DFT results

adsorbate-free TiN(100), reaction MoO2Cl* → MoO2* + Cl* (further dissociation; following MoO2Cl2 → MoO2Cl* + Cl*; the grafted Mo is bonded to one N and one Ti of the surface), 1.16 nm² cell by r2SCAN+rVV10 (remark: other bonds change too) → Bader charge of the reacting Ti atom at the transition state 1.83 e, Bader charge of the reacting Mo atom at the transition state 1.48 e, Bader charge of the reacting Cl atom at the transition state -0.69 e